adsorbate-free Mo(110), O atom (bonded to H and C, and to Mo of the surface) of intact adsorbed EtCOOH, adsorbate coverage of 0.89 per nm² by r2SCAN ΔSCF on r2SCAN+rVV10 geometries (remark: its lab check passed, but had no case like this) → Fermi-referenced O 1s XPS binding energy calibrated to a single measured peak 533.47 eV
germanium-I, substitutional nitrogen atom complexed with hydrogen at an interstitial site, at the measured lattice, charge 0, C3v symmetry, local vibrational mode: the 3rd highest of 4 by r2SCAN meta-GGA → harmonic frequency shift on replacing the defect's hydrogen with deuterium -12.7 1/cm, H/D wavenumber ratio in the harmonic approximation on deuteration of the defect 1.031, harmonic ¹⁴N → ¹⁵N isotope shift for the defect N atom -12.1 1/cm
hydroxylated MgO(111) substrate with 13.1 × 10¹⁴ bridging OH groups/cm², surface O atom (bonded to 3 Mg, and to Ti of the adsorbate; 0.4 Å above the adsorbate-free surface's top heavy atom) beside intact adsorbed TiCl4, adsorbate coverage of 1.09 per nm² by r2SCAN+rVV10 (remark: a bond of the surface opens) → shortest O–Mg bond length 2.20 Å, longest O-Mg bond distance 2.28 Å, O–Ti bond length to the adsorbate 1.75 Å
amorphous TaN with one tantalum atom removed, mean of the per-site values by r2SCAN meta-GGA (remark: not checked against measurements; a learned potential made the glass; sites were chosen for an easy hop of the host's atom) → vacancy migration barrier via a neighboring Ta atom 1.58 eV